Calculated properties

CaNbB4 (space group Pbam) by r2SCAN → volume 11.1 Å³ per atom
HfZrOs2 (space group Fm-3m) by r2SCAN+rVV10 → shear modulus 124 GPa, Young's modulus 315 GPa
BaAg$_{4}$Ga$_{2}$ (space group Cmmm), (130) slab by r2SCAN → surface energy 0.77 J/m²
rock-salt InSe (space group Fm$\bar{3}$m), $\mathrm{V_{In}}$ (q = 0), indium chemical potential at its upper limit by r2SCAN → formation energy -0.40 eV
W$_{2}$Ni$_{3}$Si (space group P6$_{3}$/mmc), (10$\bar{1}$1) slab by r2SCAN → surface energy 3.18 J/m²
InAl3N4 (space group Cm) by r2SCAN → formation energy -1.17 eV per atom
corundum-type Mg$_{4}$Ta$_{2}$O$_{9}$ by the study of doping limits (r2SCAN, against HSE06's band edges) → p-type doping limit above the valence-band top 1.68 eV
LaAsTe (space group Pnma), (111) slab by band alignment (HSE06, as a correction to r2SCAN+rVV10) → margin for making hydrogen at pH 7 by HSE06 0.25 eV, margin for making oxygen at pH 7 by HSE06 -1.04 eV, limiting margin for splitting neutral water by HSE06 at the most stable face -1.04 eV
SnIrSe (space group P2$_{1}$/c), (001) slab by r2SCAN → surface energy 1.05 J/m²
Cu2CdGeTe3Se (space group Cm), interstitial Li by the study of a defect (r2SCAN+rVV10, against HSE06's band edges) → defect's formation energy in mid-gap, under the growth that favours it 0.84 eV, interstitial's formation energy in mid-gap, from its element -1.08 eV
YTe$_{2}$ (space group P4/nmm) by r2SCAN+rVV10 → net magnetic moment 0.00 μB per atom
BaLaO (space group P4/nmm) by r2SCAN → formation energy -2.03 eV per atom
Zr8N5 (space group P-4m2) by r2SCAN+rVV10 → bulk modulus 196 GPa
PaCu$_{2}$Ga$_{2}$ (space group I4/mmm) by r2SCAN-L → net magnetic moment 0.00 μB per atom
Sn$_{15}$TaTe$_{16}$ (space group R3m) by r2SCANh → largest atomic moment 1.66 μB, magnetisation 0.03 T
KNdW$_{2}$O$_{8}$ (space group C2/m) by DD-r2SCANH (remark: 4f levels left out) → excess of the least direct gap over the band gap by DD-r2SCANH 0.01 eV